DFT results

Task: estimate the rev-vdW-DF2 result for the Sr-Co-Ir-In compound Sr2CoIrIn4 (Amm2).
Answer: D(E) averaged from about 0.4 eV below to about 0.4 eV above EF 0.739 states/eV per atom

Q: What does DFT (r2SCAN) give for Cu3ZnO4 (P-43m)?
A: The ΔEf is -0.8 eV/atom.

Task: estimate the DFT-PBEsol result for GaIn2BP4 (Pm) (remark: without LO-TO splitting).
Answer: maximum zone-center phonon frequency (no LO-TO splitting) 658 cm-1

Q: What does MN15-L give for δ′-NbN (P63/mmc) (+1.5% uniaxial strain along [1-100], other dimensions held)?
A: The D(E) averaged from about 0.2 eV below to about 0.2 eV above EF is 0.190 states/eV per atom and the average vF is 4.698 10⁵ m/s.